First-principles data

1. Mg3CdTe4 (magnesium cadmium telluride) (P-43m), Te-on-Cd antisite: r2SCAN+rVV10 with HSE06 band edges N_unpaired (q = +2) 0.00, N_unpaired (q = +1) 1, N_unpaired (q = 0) 0.00, N_unpaired (q = -1) 1, N_unpaired (q = -2) 0.00
2. Ag2In2Te3S (C2), Sn on In's site: r2SCAN+rVV10 with HSE06 band edges photoluminescence linewidth at 300 K for recombination of a valence-band hole with the defect in charge state 0 0.29 eV